DFT results

Crystal; System; Theory; Remark; Isotropic part of the ¹¹⁵In hyperfine tensor [MHz]; Principal ¹¹⁵In hyperfine coupling constant of least magnitude [MHz]; ¹¹⁵In hyperfine interaction along the principal axis of second-strongest coupling [MHz]; Principal hyperfine parameter Aii of ¹¹⁵In (largest in magnitude) [MHz]
amorphous InGaZnO4 of low density (4.75 g/cm³); "In atom (neighbours O at 2.10, 2.10, 2.10, 2.21 and 2.35 Å; H at 2.28 Å; nearest metal Ga at 2.96 Å; 2.28 Å from the defect) at an O vacancy holding two H (charge +1; as two H on metals; the missing O was bonded to 2 In and 1 Ga; nearest metals Ga at 1.7 Å, In at 2.0 Å, In at 2.4 Å, Ga at 3.3 Å and Zn at 3.9 Å)"; LAK on r2SCAN geometries; "a learned potential made the glass; the structure isn't a minimum in HSE06; the isotropic part lacks core polarization; this form is never the stable one in HSE06"; -145; -136; -147; -151